Simulation summary

We ran HSE06 hybrid DFT on Sn on Ge's site next to interstitial Li in diamond-cubic Ge in Fd-3m and found that its M<sub>tot</sub> (q = +1) is 0 Bohr magnetons.